Computed values

Within PBEsol + Landauer transport, S at the Σ3(110) twist GB in bcc Mo (substituted for Mo, areal solute concentration 4.75 atoms/nm²) (remark: the same calculation in r2SCAN missed its lab check on pure metals' clean boundaries; the solute changed the boundary's structure; may not be converged) is found to have an increase in resistance-area product over the clean boundary of 0.209 fΩ m², a resistance-area product of 0.949 fΩ m², a mean electron reflection probability of 53.2 % and a Landauer conductance per unit cross-sectional area of 0.5605 ×10¹⁵ S/m².

fcc Cu Σ5 (310)[001] symmetric tilt grain boundary with O segregant (solute in interstitial positions, 2.47 per nm² of boundary area) was studied in PBEsol + Landauer transport (remark: the same calculation in r2SCAN missed its lab check on pure metals' clean boundaries), where its increase in resistance-area product over the clean boundary equals 0.314 fΩ m², its resistance-area product equals 0.466 fΩ m², its mean electron reflection probability equals 34.8 % and its Landauer conductance per unit cross-sectional area equals 0.7474 ×10¹⁵ S/m².

Cl at the symmetric Σ7 (21-30)[0001] tilt GB in hexagonal close-packed Ru (substituted for Ru, areal solute concentration 3.28 atoms/nm²) was studied in PBEsol + Landauer transport (remark: the same calculation in r2SCAN missed its lab check on pure metals' clean boundaries; the solute changed the boundary's structure), where its increase in resistance-area product over the clean boundary equals 0.409 fΩ m², its resistance-area product equals 0.990 fΩ m², its mean electron reflection probability equals 59.1 % and its Landauer conductance per unit cross-sectional area equals 0.5968 ×10¹⁵ S/m².